Calculated properties

compound, system, theory, remark, result
Al(CH3CH(CH2)CH3)2(iPr-amd) adsorbed on Al-terminated NiAl(100), "iPr-amd: N,N'-diisopropylacetamidinate", rev-vdW-DF2, -, ΔZPVE on adsorption -0.01 eV; net QTAIM charge on the adsorbate -2.34 e; adsorption-induced work function shift Δφ for a surface area of 1.49 nm² per adsorbate -0.78 eV; maximum harmonic vibrational wavenumber of the adsorbate 3058 cm⁻¹
"SiHI₃/HfSi(210) (Si termination, lattice parameters b < c < a)", -, rev-vdW-DF2, "an adsorbate has partly split; some starts fell apart, so it may be short-lived", ΔZPVE on adsorption -0.02 eV; net QTAIM charge on the adsorbate -0.93 e; adsorption-induced work function shift Δφ for a surface area of 1.07 nm² per adsorbate 0.06 eV; maximum harmonic vibrational wavenumber of the adsorbate 2056 cm⁻¹
adsorbed HCHO species on the N-terminated (10-11) facet of ε-phase TaN, -, rev-vdW-DF2, -, ΔZPVE on adsorption 0.08 eV; net QTAIM charge on the adsorbate -1.02 e; adsorption-induced work function shift Δφ for a surface area of 1.12 nm² per adsorbate -0.01 eV; maximum harmonic vibrational wavenumber of the adsorbate 2999 cm⁻¹
atomic I adsorbed on Si-terminated Mo5Si3(110), -, rev-vdW-DF2, -, ΔZPVE on adsorption 0.02 eV; net QTAIM charge on the adsorbate -0.34 e; adsorption-induced work function shift Δφ for a surface area of 1.01 nm² per adsorbate -0.07 eV; maximum harmonic vibrational wavenumber of the adsorbate 128 cm⁻¹